formula	case	theory	remark	theoretical E_g at Γ (77-atom periodic sheet) [eV]
one Ar atom on free-standing monolayer 1H-MoS2 with a vacancy of one Mo and three of its S neighbours (cut from the upper face)	in its physisorption well on the upper side	HSE06-D3(BJ) on r²SCAN+rVV10 geometries	the defect has reconstructed, with an atom moved to another site	1.43